{"compound": "Mg3Al2Se6", "space_group": "#146", "method": "the RPA on formation and cohesion (on r2SCAN's orbitals)", "cohesive energy in the random-phase approximation [eV per atom]": 3.55, "formation energy E_f at the RPA level [eV per atom]": -1.30}
{"compound": "Zr2TaTe6", "space_group": "#12", "method": "the RPA on formation and cohesion (on r2SCAN's orbitals)", "cohesive energy in the random-phase approximation [eV per atom]": 4.46}